First-principles data

| compound | symmetry | system | theory | remark | result |
|---|---|---|---|---|---|
| CdMnSe2 | Cm | -0.8% biaxial strain parallel to (001) | DFT-r2SCAN | - | longest Mn bond length in the first coordination shell 2.559 Å; out-of-plane strain normal to (001) 0.801 % |
| CoFe5MnPt | Amm2 | at 5 GPa | DFT-PBEsol | - | longest Mn bond length in the first coordination shell 2.993 Å; relative volume change -2.425 % |
| CrMn6Ti5 | Immm | at 2.5 GPa | DFT-r2SCAN | - | longest Mn bond length in the first coordination shell 3.049 Å; relative volume change -1.160 % |
| Ba2MnSe4 | Fmmm | -3% axial strain in the [100] direction | DFT-r2SCAN | not the ground state | longest Mn bond length in the first coordination shell 2.599 Å; mean lateral strain ε_lat 0.782 % |
| Mn3Ni4Pt4 | Immm | - | DFT-PBEsol | not the ground state | longest Mn bond length in the first coordination shell 2.782 Å |
| Co2FeMnNi4 | Pmm2 | - | DFT-r2SCAN | - | longest Mn bond length in the first coordination shell 2.556 Å |